Computed values

Crystal, Symmetry, Case, Theory, Remark, Result
Nb₂MgS₆, "C2/m, No. 12", -, MS0, -, computed minimum direct energy gap 1.667 eV
Rb2ZrCl2Br4, C2/m, on the lattice of Rb2TiCl2Br4, r²SCAN, -, static relative permittivity 8.1
Cd2Sn2AsSb3, C2, -1.5% uniaxial strain along [100], B3LYP+SOC, -, strain energy 1.173 meV/atom; stress along the uniaxial loading direction (positive for tension) -0.716 GPa
Cr₄MnCaSe₈, "F4̄3m, No. 216", +0.5% [111] uniaxial strain, HSE, -, computed energy band gap 1.33 eV
AlRbCs₂F₆, "Fm3̄m, No. 225", -, r²SCAN, -, frequency of the lowest Γ-point optical mode (negative values denote imaginary frequencies) 63.37 cm⁻¹; ε_∞ (isotropic average) 2.180; static refractive index n(0) averaged over directions 1.476; optical birefringence (extraordinary minus ordinary) 0.000
BaNiO3, P63mc, -1% biaxial strain in the (0001) plane, GGA-PBEsol, -, computed energy band gap 1.01 eV
LaScRhSi2, I-4m2, -, GGA-PBEsol, -, density of states within about 0.2 eV of the Fermi energy 0.479 states/eV per atom; G_Hill 40.85 GPa; Young's modulus (Voigt–Reuss–Hill average) 109.6 GPa; elastic tensor component C11 145.8 GPa; elastic tensor component C12 124.7 GPa; elastic tensor component C13 77.23 GPa
AgNb₅, "Cmmm, No. 65", +3% [100] uniaxial strain, MACE-MPA-0 (machine-learned potential), -, frequency of the lowest Γ-point optical mode (negative values denote imaginary frequencies) 69.71 cm⁻¹
LuK₃Br₆, "C2/m, No. 12", constrained to the K₃LaBr₆ lattice, RS-DDH, -, computed energy band gap 7.01 eV
Os6AlSi, P4/mmm, on the lattice of Ni6AlSi, PET-OMat-S (machine-learned potential), without LO-TO splitting, highest-frequency Γ mode without LO–TO splitting 485 cm⁻¹
RhRuTi₂, "Fm3̄m, No. 225", -, GGA-PBEsol, -, bulk modulus B_0 221 GPa
GaInZrSc, "P4mm, No. 99", -, r²SCAN, -, e-ph resistivity at 300 K (I ∥ ab) 32.11 μΩ-cm; c-axis electron-phonon resistivity at 300 K 84.94 μΩ-cm; λ_ep 0.491; electron mean free path (EMFP) at 300 K 4.589 nm